DFT results

[DFT-r2SCAN] Ga5P4Sb (Cm), (010) surface, 7.9 Å film: surface formation energy = 0.75 J m-2
[DFT-HSE06] V-W-Ir compound V₃WIr₄ (Imm2): ΔHf = -0.58 eV atom⁻¹
[HSE12] Fe-Pd compound Fe₄Pd₅ (I4/mmm), (100) face, film 8.0 angstroms in thickness: density of states within about 0.2 eV of the Fermi energy = 0.289 states/eV per atom, degree of spin polarisation around EF = -29.02 %, highest spin magnetic moment among all atomic sites = 3.656 Bohr magnetons
[DFT (LDA)] Bi3Sb3S4Te5 (P1), Si substituting for Bi (next to 3 S and 3 Te), 1 in 6 (remark: doubtful: it includes the strain energy of another functional's geometry): ΔE_sub = 0.68 eV